| Crystal | Symmetry | System | Method | Remark | Result |
|---|---|---|---|---|---|
| BaVAsO6 | P-31m | - | PET-MAD-S 1.6+D3(BJ) (machine-learned potential) | - | shear modulus (Hill average) 44.72 GPa; Young's modulus (Hill average) 118.4 GPa; highest zone-centre vibration of the computed cell 778.8 cm⁻¹; energy relative to the P312 order -17.32 meV/atom; Poisson's ratio (Hill average) 0.324; longitudinal speed of sound in a polycrystal 5.911 km/s |
| AuGa | P2_1/m | on the lattice of AuAl | PET-MAD-S 1.6 (machine-learned potential) | doubtful: it relaxed to a cell whose proportions differ from the given one's by over 8% | shear modulus (Hill average) 26.29 GPa; Young's modulus (Hill average) 72.58 GPa; Poisson's ratio (Hill average) 0.380; longitudinal speed of sound in a polycrystal 3.273 km/s; transverse speed of sound in a polycrystal 1.439 km/s; elastic Debye temperature 186.5 K |
| La4AsTe3 | Cmmm | - | PET-MAD-S 1.6 (machine-learned potential) | - | shear modulus (Hill average) 27.76 GPa; Young's modulus (Hill average) 71.82 GPa; Poisson's ratio (Hill average) 0.293; longitudinal speed of sound in a polycrystal 3.854 km/s; transverse speed of sound in a polycrystal 2.084 km/s; elastic Debye temperature 216.1 K |
| Mg2ScBiO6 | R3 | - | MACE-MPA-0 (machine-learned potential) | - | shear modulus (Hill average) 72.81 GPa; Young's modulus (Hill average) 186.5 GPa; elastic constant C11 247.7 GPa; elastic constant C12 104.7 GPa; elastic constant C13 87.73 GPa; elastic constant C33 223.4 GPa |
| Ce2IrGe | P21/m | - | SevenNet-0 (machine-learned potential) | - | shear modulus (Hill average) 22.53 GPa; Young's modulus (Hill average) 62.07 GPa; Poisson's ratio (Hill average) 0.378; longitudinal speed of sound in a polycrystal 3.473 km/s; transverse speed of sound in a polycrystal 1.541 km/s; elastic Debye temperature 179.9 K |
| SrHOI | C2/m | - | PBEsol | - | shear modulus (Hill average) 8.31 GPa; Young's modulus (Hill average) 22.43 GPa; Poisson's ratio (Hill average) 0.350; longitudinal speed of sound in a polycrystal 2.944 km/s; transverse speed of sound in a polycrystal 1.414 km/s |
| TiMoS2Te2 | P-6m2 | - | rev-vdW-DF2 | - | shear modulus (Hill average) 23.12 GPa; Young's modulus (Hill average) 59.45 GPa; elastic constant C11 120.3 GPa; elastic constant C12 42.88 GPa; elastic constant C13 21.12 GPa; elastic constant C33 51.31 GPa |
| Pb2CdS3 | I4/mmm | - | LDA | - | shear modulus (Hill average) 30.18 GPa; Young's modulus (Hill average) 78.21 GPa; elastic constant C11 101.9 GPa; elastic constant C12 58.17 GPa; elastic constant C13 26.85 GPa; elastic constant C33 148.2 GPa |
| CdSnO3 | R-3 | on the lattice of MgSnO3 | PET-MAD-S 1.6 (machine-learned potential) | - | shear modulus (Hill average) 53.44 GPa; Young's modulus (Hill average) 149.7 GPa; elastic constant C11 417.6 GPa; elastic constant C12 292.7 GPa; elastic constant C13 204.3 GPa; elastic constant C33 230.1 GPa |
| TiSnS2Se2 | P-3m1 | - | rVV10 | - | shear modulus (Hill average) 17.67 GPa; Young's modulus (Hill average) 45.60 GPa; elastic constant C11 106.9 GPa; elastic constant C12 29.23 GPa; elastic constant C13 15.21 GPa; elastic constant C33 38.41 GPa |
| MnPtCoGe | F-43m | - | r2SCAN | doubtful: the cell is unstable against strain in DFT | shear modulus (Hill average) 59.96 GPa; Young's modulus (Hill average) 161.6 GPa; elastic constant C11 226.5 GPa; elastic constant C12 152.2 GPa; elastic constant C44 82.60 GPa; Poisson's ratio (Hill average) 0.348 |
| Sn2PbCdSe4 | Cmmm | - | PET-OMat-S (machine-learned potential) | - | shear modulus (Hill average) 21.63 GPa; Young's modulus (Hill average) 56.67 GPa; Poisson's ratio (Hill average) 0.310; longitudinal speed of sound in a polycrystal 3.443 km/s; transverse speed of sound in a polycrystal 1.806 km/s; elastic Debye temperature 199.7 K |
| Mg2MnCdSeTe3 | Pm | - | MACE-MPA-0 (machine-learned potential) | not the ground state | shear modulus (Hill average) 12.71 GPa; Young's modulus (Hill average) 34.25 GPa; Poisson's ratio (Hill average) 0.347; longitudinal speed of sound in a polycrystal 3.568 km/s; transverse speed of sound in a polycrystal 1.726 km/s; elastic Debye temperature 180.1 K |
| Au3NbS3Se | R3m | - | PET-OMat-S (machine-learned potential) | - | shear modulus (Hill average) 15.85 GPa; Young's modulus (Hill average) 41.18 GPa; elastic constant C11 53.47 GPa; elastic constant C12 22.19 GPa; elastic constant C13 25.96 GPa; elastic constant C33 52.09 GPa |
| CoNiCu5 | Cm | - | PET-OMat-S (machine-learned potential) | - | shear modulus (Hill average) 61.92 GPa; Young's modulus (Hill average) 164.4 GPa; Poisson's ratio (Hill average) 0.328; longitudinal speed of sound in a polycrystal 5.183 km/s; transverse speed of sound in a polycrystal 2.624 km/s; elastic Debye temperature 388.1 K |
| Rb3ClBr2 | P-3m1 | - | r2SCAN | - | shear modulus (Hill average) 7.45 GPa; Young's modulus (Hill average) 19.15 GPa; elastic constant C11 24.37 GPa; elastic constant C12 8.17 GPa; elastic constant C13 12.01 GPa |
| Mn2AlIn | P4/mmm | - | HISS | doubtful | shear modulus (Hill average) 32.06 GPa; Young's modulus (Hill average) 82.41 GPa; elastic constant C11 122.7 GPa; elastic constant C12 24.84 GPa; elastic constant C13 40.13 GPa; elastic constant C33 121.4 GPa |
| Ti6Sb2O | C2/m | - | SevenNet-0 (machine-learned potential) | - | shear modulus (Hill average) 33.00 GPa; Young's modulus (Hill average) 91.26 GPa; Poisson's ratio (Hill average) 0.383; longitudinal speed of sound in a polycrystal 5.383 km/s; transverse speed of sound in a polycrystal 2.346 km/s; elastic Debye temperature 307.8 K |
| Ti4NiGaN2 | P-6m2 | - | PET-OMat-S (machine-learned potential) | - | shear modulus (Hill average) 83.27 GPa; Young's modulus (Hill average) 213.1 GPa; elastic constant C11 281.0 GPa; elastic constant C12 91.70 GPa; elastic constant C13 110.0 GPa; elastic constant C33 263.3 GPa |
| WMnGaC | P-6m2 | - | PET-OMat-S (machine-learned potential) | - | shear modulus (Hill average) 87.83 GPa; Young's modulus (Hill average) 227.3 GPa; elastic constant C11 299.6 GPa; elastic constant C12 130.7 GPa; elastic constant C13 136.1 GPa; elastic constant C33 254.7 GPa |
| HgZn6Te7 | R3m | - | MACE-MPA-0 (machine-learned potential) | - | shear modulus (Hill average) 18.99 GPa; Young's modulus (Hill average) 49.76 GPa; elastic constant C11 73.65 GPa; elastic constant C12 31.10 GPa; elastic constant C13 25.68 GPa; elastic constant C33 81.37 GPa |
| Cr2Ta2C3 | C2/m | - | MACE-MPA-0 (machine-learned potential) | - | shear modulus (Hill average) 129.1 GPa; Young's modulus (Hill average) 331.7 GPa; Poisson's ratio (Hill average) 0.284; longitudinal speed of sound in a polycrystal 6.166 km/s; transverse speed of sound in a polycrystal 3.386 km/s; elastic Debye temperature 512.1 K |
| Co4Ga | I4/m | - | MACE-MPA-0 (machine-learned potential) | - | shear modulus (Hill average) 69.88 GPa; Young's modulus (Hill average) 184.6 GPa; elastic constant C11 247.2 GPa; elastic constant C12 122.4 GPa; elastic constant C13 141.2 GPa; elastic constant C33 240.9 GPa |
| BaO6Br2 | C2/c | - | SevenNet-0 (machine-learned potential) | doubtful: it relaxed to a cell whose proportions differ from the given one's by over 8% | shear modulus (Hill average) 11.19 GPa; Young's modulus (Hill average) 29.20 GPa; Poisson's ratio (Hill average) 0.304; longitudinal speed of sound in a polycrystal 3.291 km/s; transverse speed of sound in a polycrystal 1.745 km/s; elastic Debye temperature 214.9 K |
| ZrRuFeGe | F-43m | - | MACE-MPA-0 (machine-learned potential) | - | shear modulus (Hill average) 79.42 GPa; Young's modulus (Hill average) 209.8 GPa; elastic constant C11 294.7 GPa; elastic constant C12 145.2 GPa; elastic constant C44 82.70 GPa; Poisson's ratio (Hill average) 0.321 |
| ZnTiBr6 | Fm-3m | - | PBEsol | - | shear modulus (Hill average) 15.01 GPa; Young's modulus (Hill average) 39.69 GPa; elastic constant C11 64.62 GPa; elastic constant C12 23.65 GPa; elastic constant C44 12.16 GPa |
| TaMnPd6 | P-6m2 | - | PET-OMat-S (machine-learned potential) | - | shear modulus (Hill average) 71.25 GPa; Young's modulus (Hill average) 182.3 GPa; elastic constant C11 240.6 GPa; elastic constant C12 79.29 GPa; elastic constant C13 79.04 GPa; elastic constant C33 286.4 GPa |
| Y3TiN | Pm-3m | - | PET-OMat-S (machine-learned potential) | - | shear modulus (Hill average) 42.23 GPa; Young's modulus (Hill average) 106.1 GPa; elastic constant C11 121.2 GPa; elastic constant C12 48.42 GPa; elastic constant C44 46.65 GPa; Poisson's ratio (Hill average) 0.257 |
| Li8Ge | I4/mmm | - | PET-OMat-S (machine-learned potential) | - | shear modulus (Hill average) 6.75 GPa; Young's modulus (Hill average) 18.15 GPa; elastic constant C11 38.61 GPa; elastic constant C12 4.21 GPa; elastic constant C13 11.57 GPa; elastic constant C33 44.81 GPa |
| Ba2HfSe4 | I4/mmm | - | PET-MAD-S 1.6 (machine-learned potential) | - | shear modulus (Hill average) 25.45 GPa; Young's modulus (Hill average) 64.99 GPa; elastic constant C11 99.67 GPa; elastic constant C12 18.48 GPa; elastic constant C13 26.59 GPa; elastic constant C33 93.81 GPa |
| NiAg7 | I4/mmm | - | MACE-MPA-0 (machine-learned potential) | - | shear modulus (Hill average) 29.62 GPa; Young's modulus (Hill average) 80.04 GPa; elastic constant C11 110.8 GPa; elastic constant C12 79.27 GPa; elastic constant C13 79.32 GPa; elastic constant C33 108.4 GPa |
| KLaZr2O6 | P4/mmm | - | r2SCAN | - | shear modulus (Hill average) 89.47 GPa; Young's modulus (Hill average) 228.2 GPa; elastic constant C11 314.4 GPa; elastic constant C12 72.41 GPa; elastic constant C13 101.7 GPa |